{"compound": "Mn₂PBr", "space_group": "No. 156", "method": "TPSS", "density of states at the Fermi energy [states/eV per atom]": 0.425, "mean magnitude of the group velocity on the Fermi surface [10⁵ m/s]": 1.839, "degree of spin polarisation around E_F [%]": -31.08, "largest local magnetic moment (spin contribution) [μ_B]": 3.753}
{"compound": "Sr2HfNbO6", "space_group": "I4/m", "method": "DFT-PBE", "density of states at the Fermi energy [states/eV per atom]": 0.251}
{"compound": "InPdLi₂", "space_group": "No. 216", "system": "ε_[111] = +2%, uniaxial", "method": "DFT-PBEsol", "density of states at the Fermi energy [states/eV per atom]": 0.386, "mean magnitude of the group velocity on the Fermi surface [10⁵ m/s]": 8.617}
{"compound": "GaP", "space_group": "I4mm", "system": "at 1.5 GPa", "method": "rVV10", "density of states at the Fermi energy [states/eV per atom]": 0.398, "mean magnitude of the group velocity on the Fermi surface [10⁵ m/s]": 7.817}
{"compound": "AuNiV", "space_group": "No. 44", "method": "DFT-PBEsol", "density of states at the Fermi energy [states/eV per atom]": 0.739, "mean magnitude of the group velocity on the Fermi surface [10⁵ m/s]": 3.184}
{"compound": "Pr2ZnTiO6", "space_group": "Fm-3m", "method": "PBEsol+U", "density of states at the Fermi energy [states/eV per atom]": 2.082, "degree of spin polarisation around E_F [%]": 100, "largest local magnetic moment (spin contribution) [μ_B]": 1.903}
{"compound": "In2PSb", "space_group": "R3m", "method": "DFT-r2SCAN", "density of states at the Fermi energy [states/eV per atom]": 0.017}
{"compound": "SnHgAl₂", "space_group": "No. 8", "method": "DFT-PBE", "density of states at the Fermi energy [states/eV per atom]": 0.435}
{"compound": "AuCdP₃", "space_group": "No. 12", "system": "biaxial ε_∥ = -1%, (010) plane", "method": "WC", "density of states at the Fermi energy [states/eV per atom]": 0.222, "E_strained − E_unstrained [meV per atom]": 1.337, "average in-plane stress (tensile positive) [GPa]": -1.113}
{"compound": "Bi₄Pt", "space_group": "No. 125", "method": "DFT-r2SCAN", "density of states at the Fermi energy [states/eV per atom]": 0.431}
{"compound": "Zr4Al2CO", "space_group": "P-3m1", "system": "on the lattice of Ti4Al2CO", "method": "SCAN", "density of states at the Fermi energy [states/eV per atom]": 0.471}
{"compound": "aluminum", "system": "(110) plane strained biaxially by -3.6%, remaining dimensions unchanged", "method": "DFT-PBE", "density of states at the Fermi energy [states/eV per atom]": 0.376, "mean magnitude of the group velocity on the Fermi surface [10⁵ m/s]": 14.37, "E_strained − E_unstrained [meV per atom]": 25.67, "average in-plane stress (tensile positive) [GPa]": -7.965}
{"compound": "SnPbAu₄P₄", "space_group": "No. 38", "system": "pressurized to 4 GPa", "method": "DFT-r2SCAN", "density of states at the Fermi energy [states/eV per atom]": 0.316}
{"compound": "NiPtSi₂", "space_group": "No. 26", "system": "uniaxially strained by +2% along [010], zero transverse strain", "method": "DFT-PBE", "density of states at the Fermi energy [states/eV per atom]": 0.284, "E_strained − E_unstrained [meV per atom]": 4.107, "longitudinal stress in uniaxial tension (+) or compression (−) [GPa]": 4.652}
{"compound": "CuCoMo₂", "space_group": "No. 25", "system": "pressurized to 8 GPa", "method": "RPBE", "density of states at the Fermi energy [states/eV per atom]": 0.914, "mean magnitude of the group velocity on the Fermi surface [10⁵ m/s]": 3.056}
{"compound": "Pb₆PAs₃", "space_group": "No. 166", "system": "(0001) plane strained biaxially by +1.5%, remaining dimensions unchanged", "method": "DFT-PBEsol", "remark": "doubtful: the k-mesh, or the interpolation on it, may be too coarse", "density of states at the Fermi energy [states/eV per atom]": 0.161}
{"compound": "MoTiSe₄", "space_group": "No. 10", "method": "rVV10", "remark": "doubtful", "density of states at the Fermi energy [states/eV per atom]": 0.615}
{"compound": "TiHfC₂", "space_group": "No. 59", "method": "PBEsol+D3(BJ)", "density of states at the Fermi energy [states/eV per atom]": 0.142}
{"compound": "PbRu2ZrO6", "space_group": "P4/mmm", "method": "BLYP", "remark": "doubtful", "density of states at the Fermi energy [states/eV per atom]": 0.660}
{"compound": "Zr₃SrO₆", "space_group": "No. 123", "method": "DFT-PBEsol", "density of states at the Fermi energy [states/eV per atom]": 0.575}
{"compound": "ZrTiSi4", "space_group": "Amm2", "system": "-1% uniaxial strain along [010]", "method": "DFT-PBE", "density of states at the Fermi energy [states/eV per atom]": 0.198, "E_strained − E_unstrained [meV per atom]": 1.022, "longitudinal stress in uniaxial tension (+) or compression (−) [GPa]": -2.015}
{"compound": "Cu₆PtNi", "space_group": "No. 225", "method": "RPBE", "density of states at the Fermi energy [states/eV per atom]": 0.506}
{"compound": "indium(III) bromide", "space_group": "No. 164", "system": "pressurized to 12 GPa", "method": "r²SCAN+D3(BJ)", "density of states at the Fermi energy [states/eV per atom]": 0.077}
{"compound": "Sc₃InSeTe₅", "system": "ultrathin sheet, at the lattice parameters of BiSc₃SeTe₅", "method": "DFT (LDA)", "remark": "doubtful", "density of states at the Fermi energy [states/eV per atom]": 0.270}
{"compound": "SnBaO₂Te", "space_group": "No. 123", "method": "PW91", "density of states at the Fermi energy [states/eV per atom]": 0.356}
{"compound": "Al₃ZnTiZr₃", "space_group": "No. 6", "method": "DFT-PBE", "remark": "doubtful", "density of states at the Fermi energy [states/eV per atom]": 0.855}
{"compound": "Zn₇CuC₂", "space_group": "No. 123", "method": "DFT (LDA)", "remark": "doubtful", "density of states at the Fermi energy [states/eV per atom]": 0.334}
{"compound": "FeMoPBi", "space_group": "P3m1", "system": "+2.25% shear strain between [0001] and [1-100]", "method": "DFT-PBE", "density of states at the Fermi energy [states/eV per atom]": 1.049, "mean magnitude of the group velocity on the Fermi surface [10⁵ m/s]": 2.189, "degree of spin polarisation around E_F [%]": -46.03, "largest local magnetic moment (spin contribution) [μ_B]": 1.207}
{"compound": "rock-salt zirconium monocarbide", "space_group": "No. 225", "method": "DFT-PBE", "density of states at the Fermi energy [states/eV per atom]": 0.153, "mean magnitude of the group velocity on the Fermi surface [10⁵ m/s]": 5.359, "isotropic shear modulus μ (Hill approximation) [GPa]": 164.9, "Hill Young's modulus E_H [GPa]": 397.3, "elastic modulus C11 [GPa]": 468.4, "elastic modulus C12 [GPa]": 102.3, "lab value": "shear modulus 172 GPa (single crystal, 298 K, carbon-deficient, C/Zr 0.94-0.89), Young's modulus 400 GPa (ceramic, typical value), C11 472 GPa (single crystal, 298 K, carbon-deficient, ZrC0.89 to ZrC0.94), C12 100 GPa (rock salt (B1))"}
{"compound": "Bi₃ZnMn₂Sr₂", "space_group": "No. 107", "method": "DFT-r2SCAN", "density of states at the Fermi energy [states/eV per atom]": 0.290, "degree of spin polarisation around E_F [%]": 5.51, "largest local magnetic moment (spin contribution) [μ_B]": 3.839}
{"compound": "layered LiNiO2", "space_group": "R-3m", "method": "DFT-PBE", "density of states at the Fermi energy [states/eV per atom]": 0.539, "mean magnitude of the group velocity on the Fermi surface [10⁵ m/s]": 1.865, "degree of spin polarisation around E_F [%]": 100, "largest local magnetic moment (spin contribution) [μ_B]": 0.801}
{"compound": "ReSSe", "space_group": "P-3m1", "method": "PBE+D3(BJ)", "density of states at the Fermi energy [states/eV per atom]": 0.621}